Simulation summary

amorphous HfO2 with 6.7 OH per nm², carrying the product of O-H* + MoCp2H2 → O-MoH(C5H5)2* + H2, reaction MoH(C5H5)2* + H2 → MoH2(C5H5)* + CpH, 1.19 nm² cell, gas at 10 Pa
functional: transition-state theory on HSE06-D3(BJ)//r2SCAN+rVV10
remark: not checked against measurements; a lower path may exist; one patch of a glass that a learned potential made; the reference surface relaxed to a lower form; with estimated vibrations
log10(net TOF / s⁻¹) at 150 °C, without competing reactions: -16.0
log10(net TOF / s⁻¹) at 250 °C, without competing reactions: -12.2
log10(net TOF / s⁻¹) at 350 °C, without competing reactions: -9.6
log10(net TOF / s⁻¹) at 450 °C, without competing reactions: -7.6

amorphous Al2O3 with 7.2 OH per nm², carrying the product of O-H* + Ru(acac)2(CO)2 → O-Ru(acac)(CO)2* + Hacac, reaction Ru(acac)(CO)2* + H2 → RuH(CO)2* + Hacac, 2.22 nm² cell, gas at 10 Pa
functional: transition-state theory on ωB97M-V//r2SCAN+rVV10
remark: not checked against measurements; one patch of a glass that a learned potential made; the slab has a lower form
log10(net TOF / s⁻¹) at 150 °C, without competing reactions: -0.8
log10(net TOF / s⁻¹) at 250 °C, without competing reactions: -0.1
log10(net TOF / s⁻¹) at 350 °C, without competing reactions: 0.3
log10(net TOF / s⁻¹) at 450 °C, without competing reactions: 0.6

bare (100) face of TiN, reaction [C3H3N2]* + Ru(tmm)(CO)3 → [C3H3N2]Ru(tmm)(CO)2* + CO (Ru(tmm)(CO)3 = tricarbonyl(trimethylenemethane)ruthenium) at a full inhibitor layer of imidazole (bound by imidazole → C3H3N2* + ½ H2; 3.9 per nm²), less one molecule per cell,, 1.78 nm² supercell, gas pressure 10 Pa
functional: transition-state theory on r2SCAN+rVV10
remark: not checked against measurements; an unconfirmed saddle; with estimated vibrations
log10(net TOF / s⁻¹) at 150 °C, without competing reactions: -3.3
log10(net TOF / s⁻¹) at 250 °C, without competing reactions: -2.7
log10(net TOF / s⁻¹) at 350 °C, without competing reactions: -2.6

W (110), bare, reaction [C6H6N]* + Ta(NMe2)5 → NMe2* + [C6H6N]Ta(NMe2)4* (Ta(NMe2)5 = pentakis(dimethylamido)tantalum) at a full inhibitor layer of aniline (bound by aniline → C6H6N* + ½ H2; 2.7 per nm²), less one molecule per cell,, 1.48 nm² supercell, gas pressure 10 Pa
functional: transition-state theory on r2SCAN+rVV10
remark: not checked against measurements; from a constrained structure, not a true saddle; with estimated vibrations
log10(net TOF / s⁻¹) at 150 °C, without competing reactions: -15.5
log10(net TOF / s⁻¹) at 250 °C, without competing reactions: -13.8
log10(net TOF / s⁻¹) at 350 °C, without competing reactions: -12.6

Mo(110)-(2×1)-O (0.5 ML, threefold hollow sites), reaction HfCl4 → HfCl3* + Cl* at a full inhibitor layer of (dimethylamino)trimethylsilane (bound by SiMe3(NMe2) → SiC3H9* + C2H6N*; 1.1 per nm²), 1.82 nm² supercell, gas pressure 10 Pa
functional: transition-state theory on r2SCAN+rVV10
remark: not checked against measurements; the product can fall back, so it assumes a further step that takes 1 s; with estimated vibrations
log10(net TOF / s⁻¹) at 150 °C, without competing reactions: 4.1
log10(net TOF / s⁻¹) at 250 °C, without competing reactions: 1.6
log10(net TOF / s⁻¹) at 350 °C, without competing reactions: -0.8

Ru (0001), bare, reaction [C6H5O]* + Ru(tmm)(CO)3 → [C6H5O]Ru(tmm)(CO)2* + CO (Ru(tmm)(CO)3 = tricarbonyl(trimethylenemethane)ruthenium) at a full inhibitor layer of phenol (bound by phenol → C6H5O* + ½ H2; 2.5 per nm²), 1.57 nm² supercell, gas pressure 10 Pa
functional: transition-state theory on r2SCAN+rVV10
remark: not checked against measurements; with estimated vibrations
log10(net TOF / s⁻¹) at 150 °C, without competing reactions: -15.5
log10(net TOF / s⁻¹) at 250 °C, without competing reactions: -12.8
log10(net TOF / s⁻¹) at 350 °C, without competing reactions: -10.9

Cu (111), bare, reaction Si2Cl6 → Si2Cl5* + Cl* at a full inhibitor layer of aniline (bound by aniline → C6H6N* + ½ H2; 5.4 per nm²), 1.48 nm² supercell, gas pressure 10 Pa
functional: transition-state theory on r2SCAN+rVV10
remark: not checked against measurements; a surface atom is drawn up, over an unknown barrier; from a constrained structure, not a true saddle; its electronic state is in doubt; the final products' energy is unknown; with estimated vibrations
log10(net TOF / s⁻¹) at 250 °C, without competing reactions: -38.9
log10(net TOF / s⁻¹) at 400 °C, without competing reactions: -30.2
log10(net TOF / s⁻¹) at 550 °C, without competing reactions: -24.7

β-Si3N4(0001) with 6.0 OH and 6.0 NH per nm², carrying the product of O-H* + Ru(dmpd)2 → O-Ru(dmpd)* + Hdmpd, reaction Ru(dmpd)* + H2 → RuH* + Hdmpd, 1.50 nm² supercell, gas pressure 10 Pa
functional: transition-state theory on rev-vdW-DF2//r2SCAN+rVV10
remark: not checked against measurements; a spin crossing wasn't calculated; the precursor's own reaction is doubtful; the product can fall back, so it assumes a further step that takes 1 s; the saddle may be that of another motion; the slab has a lower form
log10(net TOF / s⁻¹) at 150 °C, without competing reactions: -11.0
log10(net TOF / s⁻¹) at 250 °C, without competing reactions: -11.0
log10(net TOF / s⁻¹) at 350 °C, without competing reactions: -11.0
log10(net TOF / s⁻¹) at 450 °C, without competing reactions: -10.5